{"formula": "Zn3O2H2F4", "sg": "Pnnm", "xc": "DFT (r2SCAN)", "electron mass (along b) [m_e]": 0.41, "electron mass (along c) [m_e]": 0.42, "electron mass (along a) [m_e]": 0.47}
{"formula": "ScBa2O3F", "sg": "P4/nmm", "xc": "DFT (r2SCAN)", "mean Bader basin volume (Ba) [Å³]": 24.2, "mean Bader basin volume (Sc) [Å³]": 8.4, "mean Bader basin volume (O) [Å³]": 14.6, "mean Bader basin volume (F) [Å³]": 16.5}
{"formula": "Ca2Mg3H10", "sg": "C2/m", "xc": "r2SCAN shifted to the HSE06 gap", "onset of direct absorption at 1 per μm [eV]": 3.98, "computed onset above band gap [eV]": 0.48, "onset of direct absorption at 10 per μm [eV]": 4.54, "direct absorption at 589 nm [per μm]": 0.00, "efficiency of an ideal solar cell 0.5 μm thick by direct absorption [%]": 0.1}
{"formula": "scheelite-type MoBaO4", "xc": "r2SCAN+SOC", "r2SCAN gap with the coupling [eV]": 4.50, "measured": "optical gap = 4.3 eV (scheelite, powder, solid-state synthesis at 900 C, crystallite size 154 nm, UV-Vis absorption)"}